{"compound": "bare Mo(110) versus amorphous HfO2 with 6.7 OH per nm²", "system": "initial uptake of MoO2Cl2 after the inhibitor butanal (100 Pa; a layer with a one-molecule gap in each cell wherever it stays), precursor at 10 Pa", "method": "transition-state theory on r2SCAN+rVV10 (no better than guessing on published processes)", "remark": "this method missed its lab check on sticking probabilities; first steps on ideal surfaces, not a film's selectivity; one patch of a glass that a learned potential made; this approach missed its lab check on selectivity; uptake on HfO2 is rough; uptake on Mo(110) is rough", "decadic logarithm of the uptake rate ratio r(Mo(110))/r(HfO₂) at 250 °C": 0.0, "decadic logarithm of the uptake rate ratio r(Mo(110))/r(HfO₂) at 400 °C": 0.0, "decadic logarithm of the uptake rate ratio r(Mo(110))/r(HfO₂) at 550 °C": 0.0}